Ga6TeSe2S3, sheet | GGA-PBE | highest phonon frequency at q = 0 for the cell used in the calculation 323.3 cm^-1